DFT results

EAM (force field) gives TaMoFe4 (P-3m1) a lowest optical phonon at the zone centre (negative if imaginary) of 94.66 cm⁻¹.
LDA+U gives sodium uranate(V) (Pm-3m) (remark: doubtful) a lowest optical phonon at the zone centre (negative if imaginary) of -92.28 cm⁻¹.
PBEsol predicts that MnFeCoNi5 (Amm2) has a lowest optical phonon at the zone centre (negative if imaginary) of 157.7 cm⁻¹.
PET-MAD-S 1.6 (machine-learned potential) predicts that TaNbAs2 (Pc) has a lowest optical phonon at the zone centre (negative if imaginary) of 103.4 cm⁻¹.
r²SCAN gives ordered Ge0.75Si0.25 (P21/m) a lowest optical phonon at the zone centre (negative if imaginary) of 60.51 cm⁻¹.
SevenNet-0 (machine-learned potential) gives PdNiInSb (P4mm) a lowest optical phonon at the zone centre (negative if imaginary) of 23.59 cm⁻¹.
BEEF-vdW predicts that Nb5Cu (P4/mmm) has a lowest optical phonon at the zone centre (negative if imaginary) of 80.51 cm⁻¹.
PBEsol gives MgZn2O3 (I-4m2) (+2% biaxial strain in the (110) plane, other dimensions held) a lowest optical phonon at the zone centre (negative if imaginary) of 113.7 cm⁻¹.
r²SCAN predicts that ordered Na0.5Li0.5NbSe2 (P-3m1) has a lowest optical phonon at the zone centre (negative if imaginary) of 44.17 cm⁻¹.
MACE-MPA-0 (machine-learned potential) predicts that FeRu6Zn (P4/mmm) has a lowest optical phonon at the zone centre (negative if imaginary) of 75.73 cm⁻¹.
PBEsol predicts that Sr2CoPt3Si4 (P-4m2) has a lowest optical phonon at the zone centre (negative if imaginary) of 71.93 cm⁻¹.
PET-OMAD-S (machine-learned potential) gives MgHgPt3Si (R3m) a lowest optical phonon at the zone centre (negative if imaginary) of -44.08 cm⁻¹.
PET-OMat-S (machine-learned potential) predicts that Au6Cu2Zn (Fmmm) has a lowest optical phonon at the zone centre (negative if imaginary) of 54.10 cm⁻¹.
MACE-MPA-0 (machine-learned potential) gives Ta4Au (Fmmm) a lowest optical phonon at the zone centre (negative if imaginary) of 41.39 cm⁻¹.
PBEsol predicts that ordered Sc0.5Ga0.5N (P3m1) (at 6 GPa) has a lowest optical phonon at the zone centre (negative if imaginary) of 146.8 cm⁻¹, a mean electronic relative permittivity of 6.538, a long-wavelength refractive index (mean over directions) of 2.557 and a birefringence (extraordinary less ordinary index) of -0.031.
PET-OMat-S (machine-learned potential) gives CuPdN2 (I-42d) a lowest optical phonon at the zone centre (negative if imaginary) of 25.84 cm⁻¹.
SevenNet-0 (machine-learned potential) predicts that SrPbHf2O6 (P4/mmm) has a lowest optical phonon at the zone centre (negative if imaginary) of -96.40 cm⁻¹.
MACE-MPA-0 (machine-learned potential) predicts that ZrPt3Ge4 (Pm) has a lowest optical phonon at the zone centre (negative if imaginary) of 46.88 cm⁻¹.
MACE-MPA-0 (machine-learned potential) gives Li4UO5 (I4/m) a lowest optical phonon at the zone centre (negative if imaginary) of 163.8 cm⁻¹.
PBEsol+D3(BJ) predicts that SrAgTeI (P4/nmm) has a lowest optical phonon at the zone centre (negative if imaginary) of 21.66 cm⁻¹.
PET-OMat-S (machine-learned potential) predicts that NiZn2Ga (P63/mmc) has a lowest optical phonon at the zone centre (negative if imaginary) of 71.12 cm⁻¹.
r²SCAN predicts that CsMg4PAs2 (P4/mmm) has a lowest optical phonon at the zone centre (negative if imaginary) of 44.47 cm⁻¹.
MACE-MPA-0 (machine-learned potential) gives ordered TiTa0.5Nb0.5NiAl5 (I4/mmm) a lowest optical phonon at the zone centre (negative if imaginary) of 37.64 cm⁻¹.
LDA predicts that AlB2NSb2 (P3m1) has a lowest optical phonon at the zone centre (negative if imaginary) of 67.05 cm⁻¹.